Computed values

PET-OMAD-S+D3(BJ) (machine-learned potential) predicts that ZrRhAs (space group F-43m) (remark: without LO-TO splitting) has a maximum zone-center phonon frequency (no LO-TO splitting) of 233 cm^-1.